Calculated properties

With r2SCAN meta-GGA, we obtain for a vacancy–O defect pair (V$_{N}$–O$_{N}$) in GaN (net spin 1 μB at charge +1 and 0 μB at charge 0) (remark: such barriers missed their lab check, and real ones can be far lower) a classical electron trapping barrier from configuration-coordinate potential energy curves, defect charge +1 before capture of 0.03 eV, a ΔE$_b$ for e⁻ capture (Marcus), initial charge state +1 of 0.03 eV, a classical activation energy for hole capture at charge 0, from the CC diagram of 0.64 eV and a Marcus-theory energy barrier to hole capture, initial charge 0 of 0.59 eV.